Simulation summary

formula	symmetry	case	functional	remark	result
monoclinic ZrO2	P21/c	vacancy of O next to interstitial H, charge -2, spin 1/2, on the O site with 4 Zr at a mean 2.21 Å, about C1 symmetry, nucleus: O with 4 Zr at 2.10 to 2.31 Å and 1 H at 2.27 Å, 4.05 Å from the atom with the most spin	r2SCAN on HSE06 geometries	-	net spin within the atom's Voronoi cell 0.032 electrons
elementary step CH₃C(CH)CH₃* → CH₃C(C)CH₃* + H* on the Al-terminated (110) surface of γ-TiAl	-	-	optB88-vdW//rev-vdW-DF2	not checked against measurements	energy of reaction with all species adsorbed separately -0.50 eV
bare Ru(0001) surface	-	surface Ru atom (bonded to 2 H and 9 Ru; level with the adsorbate-free surface's top heavy atom) beside the adsorbed product of the step SiH2Cl* → SiH2* + Cl* (earlier: SiH2Cl2 dissociates at its bond to Cl), surface concentration Γ = 0.99 nm⁻²	r2SCAN ΔSCF on r2SCAN+rVV10 geometries	its lab check passed, but had no case like this; two H had left the Si atom beforehand, which the equation doesn't show; the product may have lower forms	Ru 3d5/2 core-electron binding energy (CEBE) from E_F on a scale anchored to one measured line 279.75 eV; Ru 3d5/2 binding energy shift relative to the substrate peak -0.25 eV; Ru 3d5/2 initial-state shift vs. the substrate line -0.19 eV; final-state component of the Ru 3d5/2 CLS (referenced to the substrate line) -0.06 eV
gas-phase reaction Ge(hmds)2 + NH3 → Ge(NH2)(hmds) + SiMe3(NHSiMe3)	-	hmds: bis(trimethylsilyl)amido	r2SCAN-D4//PBE0-D3(BJ)	not checked against measurements; the barrier from the reactants' complex may be much higher	ΔH‡ (298 K), one step, relative to separated reactants 15.7 kJ mol⁻¹
Al	Fm3̄m	Cu-Cu pair (Cu on Al's site), separated by 4.01 Å, their lattice sites by 3.99 Å, 4 host atoms adjacent to both, 108-site supercell	DFT-r2SCAN	-	V_rel(pair) − ΣV_rel(isolated defects) 0.6 Å^3; maximum host-atom displacement 0.05 Å; Cu Bader charge -0.84 e; closest Cu-Al contact 2.77 Å; displacement of Cu from the ideal lattice site 0.01 Å
antipolar orthorhombic (Pbca) Hf₀.₅Zr₀.₅O₂ with Al on 6.25% of cation sites, compensating vacancies on 1.56% and uncompensated vacancies on 3.12% of O sites	-	relaxed lattice parameters and positions (zero stress), one Hf₁₅Zr₁₅Al₂O₆₁ SQS, no configurational averaging	r2SCAN+rVV10	not checked against measurements	smallest pseudocubic lattice constant 4.998 Å; pseudocubic lattice parameter b_pc, with a_pc ≤ b_pc ≤ c_pc 5.040 Å; max(a_pc, b_pc, c_pc) 5.196 Å
the gas-phase reaction ScCp2(OMe) → ScCp2 + OMe	-	-	a collision-limit estimate on ωB97M(2)//PBE0-D3(BJ)	not checked against measurements	upper bound on log10(k∞/s⁻¹) at 200 °C -30.4; upper bound on log10(k∞/s⁻¹) at 300 °C -21.8; upper bound on log10(k∞/s⁻¹) at 400 °C -15.7
wurtzite AlN	P63mc	Se on N's site, charge -1, no free-carrier scattering, 1e20 defects/cm³, averaged over directions	r2SCAN + T-matrix and Boltzmann transport	this method missed its lab check on dopants that give free carriers; the defect's scattering is probably a little low	200 K lattice thermal conductivity 165 W/(m K); 400 K lattice thermal conductivity 92.3 W/(m K); 600 K lattice thermal conductivity 68.3 W/(m K)
amorphous SiO2 with 4.1 OH per nm²	-	reaction O-H* + Hf(NMe2)4 → O-Hf(NMe2)3* + HNMe2 (Hf(NMe2)4 = tetrakis(dimethylamido)hafnium) at a full inhibitor layer of butanoic acid (bound by nPrCOOH + OH* → C4H7O2* + H2O; 3.4 per nm²), 1.45 nm² cell, gas at 10 Pa	transition-state theory on HSE06-D3(BJ)//r2SCAN+rVV10	not checked against measurements; an unconfirmed saddle; one patch of a glass that a learned potential made; the slab has a lower form; with estimated vibrations	Arrhenius parameter E_a for the rate constant from the adsorbed state at 250 °C 1.40 eV; log10 of the first-order rate constant for reaction of the adsorbed species, in s⁻¹, at 250 °C -3.4; log10(k_rev/s⁻¹) at 250 °C 4.0; log10 of the reaction probability at 250 °C -15.5
one Ru adatom on unsupported graphene with one missing C atom, under 2% biaxial tension	-	-	RPBE on r2SCAN+rVV10 geometries	not checked against measurements; leaving the opening costs more	penetration barrier through the sheet from the landing site 3.56 eV
Mo₃Al	Pm3̄n	free-standing 0.93 nm thick (100) film, 7-layer slab, Al/Mo-terminated on both sides, transport along the lower-conductivity in-plane <100> direction at 300 K	DFT-r2SCAN	not checked against measurements	ballistic conductance per unit width for a Fermi level shift of -0.2 eV 7.52 G₀/nm; ballistic conductance per unit width for a Fermi level shift of -0.1 eV 7.77 G₀/nm; ballistic conductance per unit width for a Fermi level shift of +0.1 eV 6.75 G₀/nm; ballistic conductance per unit width for a Fermi level shift of +0.2 eV 7.24 G₀/nm
gas-phase reaction Si(NHiPr)(OMe)3 → Si(NH2)(OMe)3 + propene	-	-	ωB97M(2)//PBE0-D3(BJ)	not checked against measurements	one-step enthalpy of the transition state relative to the reactants at 298 K 301.4 kJ mol⁻¹